Calculated properties

P at the C position (P_C) in 3C-CSi (F-43m) (N_defect = 1e20 cm^-3, charge state +1, free-carrier scattering omitted) was studied in HSE06 (partly with r2SCAN force constants) + T-matrix and Boltzmann transport (remark: the same calculation in r2SCAN missed its lab check on dopants that give free carriers; the defect's scattering is probably a little low), where its ⟨τph-def⁻¹⟩ at 2 THz (IFC perturbation only) equals 0.028 ns⁻¹, its ⟨τph-def⁻¹⟩ at 3 THz (IFC perturbation only) equals 0.17 ns⁻¹, its ⟨τph-def⁻¹⟩ at 4 THz (IFC perturbation only) equals 0.66 ns⁻¹, its ⟨τph-def⁻¹⟩ at 6 THz (IFC perturbation only) equals 5.6 ns⁻¹, its ⟨τph-def⁻¹⟩ at 8 THz (IFC perturbation only) equals 54 ns⁻¹ and its ⟨τph-def⁻¹⟩ at 12 THz (IFC perturbation only) equals 51 ns⁻¹.
Within PBEsol (partly with r2SCAN force constants) + T-matrix and Boltzmann transport, P at the Hf position (P_Hf) in monoclinic HfO2 (off-centre P configuration, q = -1, n_def = 1 × 10^20 cm^-3, phonon–electron scattering omitted) (remark: the same calculation in r2SCAN missed its lab check on dopants that give free carriers; the defect's scattering is probably a little low; the host's anharmonic force constants fit less well than usual) is found to have a ⟨τph-def⁻¹⟩ at 1.5 THz (IFC perturbation only) of 3.2 ns⁻¹, a ⟨τph-def⁻¹⟩ at 2 THz (IFC perturbation only) of 15 ns⁻¹, a ⟨τph-def⁻¹⟩ at 3 THz (IFC perturbation only) of 64 ns⁻¹, a ⟨τph-def⁻¹⟩ at 4 THz (IFC perturbation only) of 66 ns⁻¹, a ⟨τph-def⁻¹⟩ at 6 THz (IFC perturbation only) of 76 ns⁻¹ and a ⟨τph-def⁻¹⟩ at 8 THz (IFC perturbation only) of 98 ns⁻¹.
Within HSE06 (partly with r2SCAN force constants) + T-matrix and Boltzmann transport, Gd at the In position (Gd_In) in zinc-blende InP (N_defect = 1E+20 cm-3, zero defect charge) (remark: the same calculation in r2SCAN missed its lab check) is found to have a ⟨τph-def⁻¹⟩ at 0.5 THz (IFC perturbation only) of 0.11 ns⁻¹, a ⟨τph-def⁻¹⟩ at 1 THz (IFC perturbation only) of 2.7 ns⁻¹, a ⟨τph-def⁻¹⟩ at 1.5 THz (IFC perturbation only) of 41 ns⁻¹, a ⟨τph-def⁻¹⟩ at 2 THz (IFC perturbation only) of 51 ns⁻¹ and a ⟨τph-def⁻¹⟩ at 3 THz (IFC perturbation only) of 16 ns⁻¹.
Within r2SCAN + T-matrix and Boltzmann transport, Na on B's site in BN (F-43m) (charge -2, no free-carrier scattering, 1e20 defects/cm³) (remark: this method missed its lab check on dopants that give free carriers; the defect's scattering is probably a little low) is found to have a ⟨τph-def⁻¹⟩ at 3 THz (IFC perturbation only) of 0.44 ns⁻¹, a ⟨τph-def⁻¹⟩ at 4 THz (IFC perturbation only) of 1.6 ns⁻¹, a ⟨τph-def⁻¹⟩ at 6 THz (IFC perturbation only) of 13 ns⁻¹, a ⟨τph-def⁻¹⟩ at 8 THz (IFC perturbation only) of 130 ns⁻¹, a ⟨τph-def⁻¹⟩ at 12 THz (IFC perturbation only) of 190 ns⁻¹ and a ⟨τph-def⁻¹⟩ at 16 THz (IFC perturbation only) of 140 ns⁻¹.
P on Ga's site in wurtzite GaN (P63mc) (charge +2, no free-carrier scattering, 1e20 defects/cm³) was studied in r2SCAN + T-matrix and Boltzmann transport (remark: this method missed its lab check on dopants that give free carriers; the defect's scattering is probably a little low), where its ⟨τph-def⁻¹⟩ at 1 THz (IFC perturbation only) equals 0.010 ns⁻¹, its ⟨τph-def⁻¹⟩ at 1.5 THz (IFC perturbation only) equals 0.060 ns⁻¹, its ⟨τph-def⁻¹⟩ at 2 THz (IFC perturbation only) equals 0.23 ns⁻¹, its ⟨τph-def⁻¹⟩ at 3 THz (IFC perturbation only) equals 1.9 ns⁻¹, its ⟨τph-def⁻¹⟩ at 4 THz (IFC perturbation only) equals 13 ns⁻¹ and its ⟨τph-def⁻¹⟩ at 6 THz (IFC perturbation only) equals 61 ns⁻¹.
Within r2SCAN + T-matrix and Boltzmann transport, P on B's site in cubic BAs (F-43m) (charge +1, 1 unpaired electron, no free-carrier scattering, 1e20 defects/cm³) (remark: this method missed its lab check on dopants that give free carriers; leaves out scattering by the defect's spin or reorientation; rough, as its electronic state depends on the k-points) is found to have a ⟨τph-def⁻¹⟩ at 1.5 THz (IFC perturbation only) of 4.3 ns⁻¹, a ⟨τph-def⁻¹⟩ at 2 THz (IFC perturbation only) of 30 ns⁻¹, a ⟨τph-def⁻¹⟩ at 3 THz (IFC perturbation only) of 210 ns⁻¹, a ⟨τph-def⁻¹⟩ at 4 THz (IFC perturbation only) of 78 ns⁻¹, a ⟨τph-def⁻¹⟩ at 6 THz (IFC perturbation only) of 55 ns⁻¹ and a ⟨τph-def⁻¹⟩ at 8 THz (IFC perturbation only) of 53 ns⁻¹.
Within r2SCAN + T-matrix and Boltzmann transport, a substitutional Ga impurity (Ga_Ge) in alpha-Ge (N_defect = 1e20 cm^-3, charge state -1, free-carrier scattering omitted) (remark: this method missed its lab check on dopants that give free carriers) is found to have a ⟨τph-def⁻¹⟩ at 0.5 THz (IFC perturbation only) of 0.0029 ns⁻¹, a ⟨τph-def⁻¹⟩ at 1 THz (IFC perturbation only) of 0.050 ns⁻¹, a ⟨τph-def⁻¹⟩ at 1.5 THz (IFC perturbation only) of 0.34 ns⁻¹, a ⟨τph-def⁻¹⟩ at 2 THz (IFC perturbation only) of 4.9 ns⁻¹, a ⟨τph-def⁻¹⟩ at 3 THz (IFC perturbation only) of 7.8 ns⁻¹ and a ⟨τph-def⁻¹⟩ at 4 THz (IFC perturbation only) of 2.0 ns⁻¹.
Interstitial Mg in C (Fd-3m) (charge +2, no free-carrier scattering, 1e20 defects/cm³) was studied in r2SCAN + T-matrix and Boltzmann transport (remark: this method missed its lab check on dopants that give free carriers), where its ⟨τph-def⁻¹⟩ at 4 THz (IFC perturbation only) equals 1.1 ns⁻¹, its ⟨τph-def⁻¹⟩ at 6 THz (IFC perturbation only) equals 6.5 ns⁻¹, its ⟨τph-def⁻¹⟩ at 8 THz (IFC perturbation only) equals 25 ns⁻¹, its ⟨τph-def⁻¹⟩ at 12 THz (IFC perturbation only) equals 150 ns⁻¹, its ⟨τph-def⁻¹⟩ at 16 THz (IFC perturbation only) equals 190 ns⁻¹ and its ⟨τph-def⁻¹⟩ at 24 THz (IFC perturbation only) equals 280 ns⁻¹.